DFT results

r2SCAN predicts that Te0.47As0.31Ge0.22 glass (remark: a learned potential made the glass) has a static dielectric constant of 23.0.